First-principles data

## Zn4AsPI2 in I-4
r²SCAN+rVV10 results
ΔE_f: -0.40 eV atom⁻¹

## K2Na3TlCl6 in C2/m
r²SCAN+rVV10 results
ΔE_f: -2.01 eV atom⁻¹

## La2MnVS6 in P21/c
r2SCAN results
ΔE_f: -1.79 eV atom⁻¹

## Er2Co7B3 in P6/mmm
r2SCAN results
ΔE_f: -0.36 eV atom⁻¹

## ZnIn2Se4 in I-4
r²SCAN+rVV10 results
ΔE_f: -0.74 eV atom⁻¹

## ZnMnSi4O10 in P4/ncc
r²SCAN+U results
ΔE_f: -2.76 eV atom⁻¹

## Ca3Cu3Ga8 in C2/m
r2SCAN results
ΔE_f: -0.38 eV atom⁻¹

## Tl3InNp2S6 in C2/m
r²SCAN+rVV10 results
ΔE_f: -1.19 eV atom⁻¹